DFT results

Bi4O4Se3 [Amm2], As incorporated on the Se sublattice (AsSe) / r2SCAN, against HSE06's band edges / defect's donor level, below the conduction-band bottom: 0.80 eV / defect's acceptor level, above the valence-band top: 0.43 eV / defect's deepest level, from the nearer band edge: 0.43 eV
zinc-blende ZnSe, Ni interstitial (Ni_i) / r2SCAN, against HSE06's band edges / defect's donor level, below the conduction-band bottom: 1.07 eV / defect's deepest level, from the nearer band edge: 1.07 eV
ordered GeTe0.5Se0.5 [Pm], Zn interstitial (Zn_i) / r2SCAN+rVV10, against HSE06's band edges / defect's donor level, below the conduction-band bottom: 0.08 eV / defect's deepest level, from the nearer band edge: 0.08 eV
w-AlN, Hg incorporated on the Al sublattice (HgAl) / r2SCAN, against HSE06's band edges / defect's donor level, below the conduction-band bottom: 4.80 eV / defect's acceptor level, above the valence-band top: 1.52 eV / defect's deepest level, from the nearer band edge: 1.52 eV
ordered Hf0.5Ti0.5O2 [P2_12_12], Cu interstitial (Cu_i) / r2SCAN, against HSE06's band edges / defect's donor level, below the conduction-band bottom: 0.47 eV / defect's deepest level, from the nearer band edge: 1.85 eV
bixbyite In2O3 [Ia-3], interstitial Cl / r2SCAN, against HSE06's band edges / defect's donor level, below the conduction-band bottom: 0.88 eV / defect's deepest level, from the nearer band edge: 0.88 eV / defect's acceptor level, above the valence-band top: 1.81 eV
chalcopyrite BeSnP2, vanadium incorporated on the Sn sublattice / r2SCAN, against HSE06's band edges / defect's donor level, below the conduction-band bottom: 1.61 eV / defect's acceptor level, above the valence-band top: 0.47 eV / defect's deepest level, from the nearer band edge: 0.47 eV
K2SnSe2 [P2_1/c], Bi incorporated on the Se sublattice (BiSe) / r2SCAN+rVV10, against HSE06's band edges / defect's donor level, below the conduction-band bottom: 1.09 eV / defect's acceptor level, above the valence-band top: 1.03 eV / defect's deepest level, from the nearer band edge: 0.67 eV